Simulation summary

An O atom (bonded to 3 In at 2.07 to 2.19 Å) in a-InGaO (In:Ga = 3:1) (no defects, quench #8) was studied in HSE06 on r²SCAN geometries (remark: such values missed their lab check; a learned potential made the glass), where its ¹⁷O quadrupole coupling C_Q (eQV_zz/h) equals 5.11 MHz.

anatase TiO2 with 3 P for Ti and 1 Li for Ti in 16 formula units (lowest arrangement found, stress-free, space group P1, the ideal anatase cell's axes a ≤ b, single domain at 0 K and fixed strain) was studied in r²SCAN+rVV10 with PBEsol's Born charges and ε∞ (remark: this method missed its lab check), where its effective dielectric constant along the a axis over a ±1 MV/cm field range equals 31.3, its change in a-axis polarization from 0 to 1 MV/cm for the field polarity with the smaller response equals 2.66 μC cm⁻², its energy-storage density W at E = 1 MV/cm (E ∥ a, stiffer sense) equals 1.31 J/cm³, its electric-field-induced polarisation at 1 MV/cm along the softer of the ±a directions equals 2.72 μC cm⁻² and its Wst (1 MV/cm, E ∥ a, softer sense) equals 1.35 J/cm³.

The V_Ti–S complex in orthorhombic TiSi2 [Fddd] was studied in PBEsol on rescaled r²SCAN geometries (remark: not checked against measurements; the lowest interstitial has a host atom off its site, which may take a high barrier to reach), where its log₁₀ cv for 50% S trapping at 400 °C (cv in vacancies per host atom) equals -20.4 and its log₁₀ cv for 50% S trapping at 800 °C (cv in vacancies per host atom) equals -12.8.

Within DFT-r2SCAN, an O atom (bonded to 4 In at 2.11 to 2.26 Å) (the lower in coupling of 2 such) in amorphous In2O3 (no defects, quench #6) (remark: such values missed their lab check; a learned potential made the glass) is found to have a ¹⁷O quadrupole coupling C_Q (eQV_zz/h) of -1.83 MHz and an electric-field-gradient (EFG) asymmetry η of 0.57.

A Zn atom (bonded to 4 O; 3.55 Å from the defect) at an O vacancy holding one H (charge +1; as H on metal; the missing O was bonded to 3 In; nearest metals In at 2.1 Å, In at 2.2 Å, In at 2.6 Å, Ga at 2.7 Å and Ga at 3.2 Å) in a-In–Ga–Zn–O with cation ratio In:Ga:Zn = 2:1:3 was studied in DFT-r2SCAN (remark: such values missed their lab check; a learned potential made the glass), where its ⁶⁷Zn C_Q equals 26.8 MHz and its electric-field-gradient (EFG) asymmetry η equals 0.71.

HfS2 (P-3m1) with Nb on 4.17% of the Hf sites (6.2×10²⁰ cm⁻³) (bulk layered crystal, periodic array of neutral dopants, at the undoped r2SCAN+rVV10 lattice, site symmetry 2/m, no spin-orbit coupling) was studied in r²SCAN on r²SCAN+rVV10 geometries (remark: not checked against measurements; another form is close in energy, and other methods may prefer it), where its calculated mean energy of the second-lowest spin-majority Nb d level within the gap, measured from the valence-band maximum equals 1.25 eV, its calculated bottom of the second-lowest majority-spin Nb d level in the gap (above the valence band edge) equals 1.12 eV, its calculated top of the second-lowest majority-spin Nb d level in the gap (above the valence band edge) equals 1.32 eV, its occupation of the second-lowest majority-spin Nb d level in the band gap equals 0.0 % and its share on Nb of the second-lowest majority-spin Nb d level in the gap equals 53 %.

An ordered monolayer of the phosphonic acid C2H7O3P (R-PO(OH)2 → RPO3H* + ½ H2, R = ethyl) on bare Al(111) (4.84 molecules per nm², 1 per cell) was studied in rev-vdW-DF2 (remark: this kind of calculation missed its lab check), where its coating thickness t (highest atom of the surface before coating to highest atom of the monolayer, H ignored) equals 5.3 angstrom.

SiH(NMe2)3 adsorbed on Si0.5Ge0.5(100), with OH on each dimer's Si and H on its Ge, on alternate sides of the row (0.82 intact molecules per nm²) was studied in ωB97M-V//r²SCAN+rVV10 (remark: not checked against measurements; one random arrangement of the alloy), where its adsorbate binding energy Eb (more negative = stronger binding) equals -0.89 eV.